DFT results

At the PBEsol level, orthorhombic ordered Ge0.75Si0.25O2 (Imm2) shows a total-energy difference E − E(ordered Cmmm) of 3.754 meV/atom. At the r²SCAN level, SnGe2SiO8 (Cmm2) shows a total-energy difference E − E(ordered Cmmm) of 7.984 meV/atom.